With r²SCAN, we obtain for SnSr3S (Pnma) a net moment of 0.00 μB per atom.
With r²SCAN, we obtain for AlLi3Se3 (P1) a net moment of 0.00 μB per atom.
Calculations on BiKO2 (C2/c) with r2SCAN+rVV10 yield a net moment of 0.00 μB per atom.
With r2SCAN+rVV10, we obtain for Tl2Si4O9 (C2) a net moment of 0.00 μB per atom.
Calculations on B2 PdCa with GGA-PBE yield a net moment of 0.00 μB per atom.
With HSE06+D3, we obtain for BiLi2K4Sb (Pmma) a net moment of 0.00 μB per atom.
Calculations on InLiI2 (I41/amd) with r2SCAN+rVV10 yield a net moment of 0.00 μB per atom.
With r²SCAN, we obtain for Ti2NdNaO6 (Pmn21) (remark: 4f moments left out) a net moment of 0.00 μB per atom.
With GGA-PBEsol, we obtain for ZrNaRbF6 (P3m1) a net moment of 0.00 μB per atom.
With r²SCAN, we obtain for Tl2ZnF4 (I4/mmm) a net moment of 0.00 μB per atom.
Calculations on NbIr3 (Pm-3m) with r²SCAN yield a net moment of 0.00 μB per atom.
Calculations on V3B4As (P-6m2) with r²SCAN yield a net moment of 0.00 μB per atom.
Calculations on Pu3Ni2B2N3 (I4/mmm) with r²SCAN yield a net moment of 1.49 μB per atom.
With r²SCAN, we obtain for ZnTi2N MAX phase a net moment of 0.00 μB per atom.
With r²SCAN, we obtain for BaMo2As2 (P-3m1) a net moment of 0.00 μB per atom.
With rev-vdW-DF2, we obtain for ThBe2Se4 (C222) a net moment of 0.00 μB per atom.
With r²SCAN, we obtain for AuPdSr2 (Fm-3m) a net moment of 0.00 μB per atom.
With r²SCAN, we obtain for Al4TbSr (Pmma) (remark: 4f moments left out) a net moment of 0.00 μB per atom.
Calculations on TaBO4 (I41/amd) with r²SCAN yield a net moment of 0.00 μB per atom.
With r2SCAN+rVV10, we obtain for RuThSi3 (I4mm) a net moment of 0.00 μB per atom.
With r2SCAN+rVV10, we obtain for lithium borocarbide (P63/mmc) a net moment of 0.00 μB per atom.
With optB86b-vdW, we obtain for ZrTiSe4 (P2/m) a net moment of 0.00 μB per atom.
Calculations on Ir2LaGe2 (P4/nmm) with r²SCAN yield a net moment of 0.00 μB per atom.
With r²SCAN, we obtain for Mo2TiSi6 (C222) a net moment of 0.00 μB per atom.